[r2SCAN ΔSCF on HSE06 geometries] SiO2 layer on the (111) surface of silicon, Si atom (bonded to 1 H at 1.50 Å, 1 O at 1.75 Å and 3 Si at 2.35 to 2.54 Å; bonded to the added H; 0.4 Å into the Si from the interface) at interstitial H (charge -1; 0.6 Å into the amorphous SiO2 from the interface) in a stack (remark: atoms' shifts narrowly missed their lab check; one small model of the interface; the frozen core made Si's shifts 12% too large in test molecules): core-level Si 2p binding-energy shift (relative to the mean line inside the Si without the defect) = 0.10 eV